learned potential, on a structure that it relaxed and DFT didn't gives the (110) surface of MgNi₄As₂ (space group P4₂/mnm) a nitrogen adsorption energy predicted by a machine-learning interatomic potential on a structure optimised by the potential rather than by DFT of -0.03 eV.